crystal & space group & case & theory & remark & result \\
\hline
CaMg$_{5}$Y$_{4}$ & P4/mmm & - & SOGGA & - & N(E) within ~0.2 eV of E$_{F}$ 1.110 states/eV per atom \\
Sc$_{6}$MnAs$_{2}$ & - & film, in (10-10) orientation,, with a thickness of about 12 Å, orientation given in the ordered crystal's own axes & r²SCAN & - & N(E) within ~0.2 eV of E$_{F}$ 0.781 states/eV per atom \\
NbPtGe & Pnma & (001)-oriented surface, film thickness 7.5 Å & HSE & - & N(E) within ~0.2 eV of E$_{F}$ 0.387 states/eV per atom \\
potassium hexachlorotechnetate(IV) & - & film, in (111) orientation,, approximately 11 Å thick & LDA & - & N(E) within ~0.2 eV of E$_{F}$ 1.282 states/eV per atom \\
HfTaW2Si2 & Fmm2 & (110) surface, 4.4 Å film & HSE & - & N(E) within ~0.2 eV of E$_{F}$ 0.473 states/eV per atom \\
BaCa$_{4}$Zn & P4/mmm & (110)-oriented surface, film thickness 10.8 Å & r²SCAN & doubtful & N(E) within ~0.2 eV of E$_{F}$ 1.212 states/eV per atom \\
Zr$_{3}$Rh$_{2}$AuAl$_{3}$ & P-62m & - & GGA-PBEsol & - & N(E) within ~0.2 eV of E$_{F}$ 0.379 states/eV per atom; G$_{VRH}$ 61.07 GPa; Young's modulus E in the Hill approximation 161.9 GPa; elastic tensor component C$_{11}$ 246.4 GPa; elastic tensor component C$_{12}$ 97.52 GPa; elastic tensor component C$_{13}$ 136.0 GPa \\
TiV$_{2}$Mo & Fm-3m & (110)-oriented surface, film thickness 8.6 Å & HSEsol & - & N(E) within ~0.2 eV of E$_{F}$ 1.150 states/eV per atom \\
Ir$_{3}$Zn$_{7}$ & C2/m & (110)-oriented surface, film thickness 14.7 Å & TASK & - & N(E) within ~0.2 eV of E$_{F}$ 0.274 states/eV per atom \\
Ti2Bi & I4/mmm & (100) surface, 6.1 Å film & r²SCAN & - & N(E) within ~0.2 eV of E$_{F}$ 1.440 states/eV per atom \\
V2MoAu & P4/nmm & - & HSE & - & N(E) within ~0.2 eV of E$_{F}$ 0.560 states/eV per atom \\
VSnS2Se2 & P2/m & sheet, 1 layer & vdW-DF-C09 & - & N(E) within ~0.2 eV of E$_{F}$ 0.524 states/eV per atom; spin polarization near the Fermi level 56.85 %; largest single-site spin moment (m$_{max}$) 0.934 Bohr magnetons \\
YHf$_{5}$N$_{6}$ & C2/m & (010)-oriented surface, film thickness 14.5 Å & vdW-DF-cx & doubtful & N(E) within ~0.2 eV of E$_{F}$ 0.376 states/eV per atom \\
Ti$_{6}$MoCo$_{5}$ & Cmmm & (010)-oriented surface, film thickness 18.8 Å & HSE & - & N(E) within ~0.2 eV of E$_{F}$ 0.502 states/eV per atom \\
LuPtSn & P-62m & (10-10)-oriented surface, film thickness 6.4 Å & GGA-PBEsol & - & N(E) within ~0.2 eV of E$_{F}$ 0.661 states/eV per atom \\
MoPt & Pmma & (110)-oriented surface, film thickness 5.8 Å & r²SCAN & - & N(E) within ~0.2 eV of E$_{F}$ 1.115 states/eV per atom \\
CoTeI & Pmmn & two-dimensional structure, number of layers: 2 & GAM & - & N(E) within ~0.2 eV of E$_{F}$ 0.535 states/eV per atom \\
AuCu3-type YbSn$_{3}$ & - & - & GGA-PBEsol & doubtful & N(E) within ~0.2 eV of E$_{F}$ 0.258 states/eV per atom; average electron speed at the Fermi level 7.428 10⁵ m/s \\
Ta$_{4}$W$_{4}$Mo$_{3}$ & C2/m & (110)-oriented surface, film thickness 8.9 Å & MGGAC & - & N(E) within ~0.2 eV of E$_{F}$ 0.718 states/eV per atom \\
NiAuSnSb & P3m1 & (11-20)-oriented surface, film thickness 6.2 Å & GGA-PBEsol & - & N(E) within ~0.2 eV of E$_{F}$ 0.690 states/eV per atom \\
Ir$_{4}$Pt$_{5}$ & I4/mmm & (110)-oriented surface, film thickness 11.7 Å & HSE12s & - & N(E) within ~0.2 eV of E$_{F}$ 1.071 states/eV per atom \\
Sc3NiC4 & Immm & (100) surface, 8.5 Å film & r2SCAN+rVV10 & - & N(E) within ~0.2 eV of E$_{F}$ 0.413 states/eV per atom \\
V4NiGa & Cmmm & (100) surface, 3.9 Å film & HSE & - & N(E) within ~0.2 eV of E$_{F}$ 0.887 states/eV per atom \\
SrPt$_{2}$GaAl & I-4m2 & (100)-oriented surface, film thickness 8.4 Å & r2SCAN+SOC & - & N(E) within ~0.2 eV of E$_{F}$ 0.441 states/eV per atom \\